Computed values

tetragonal LiNSr₂Te (P4/mmm, #123); DFT-PBEsol; ΔE_f -1.05 eV per atom
cubic F₆InMg (Fm3̄m, #225); DFT-r2SCAN; ΔE_f -2.67 eV per atom
tetragonal Al₇PSb₆ (I4̄m2, #119); DFT-r2SCAN; ΔE_f -0.30 eV per atom
monoclinic ordered Rb₂Se₀.₅S₂.₅ (Cm, #8); DFT-PBEsol; ΔE_f -0.83 eV per atom
monoclinic HfNb₂O₈Sr (C2/m, #12); AM05 (remark: doubtful: it includes the strain energy of another functional's geometry); ΔE_f -2.89 eV per atom
rhombohedral CaGeTe₂ (R3̄m, #166); DFT-PBEsol; ΔE_f -0.81 eV per atom
TaW (Pmm2); DFT-PBEsol; ΔE_f 0.07 eV per atom
LuAl (Pm-3m); GAM; ΔE_f -0.28 eV per atom
tetragonal AuCaHg₃ (I4mm, #107); DFT-HSE06; ΔE_f -0.34 eV per atom
half-Heusler BiCoHf; N12; ΔE_f -0.41 eV per atom
CrSn2 (P6222); DFT-HSE06 (remark: not the ground state); ΔE_f 0.18 eV per atom
orthorhombic ordered Cs₀.₂₅K₀.₇₅Cl (Cmmm, #65); DFT-PBEsol; ΔE_f -1.99 eV per atom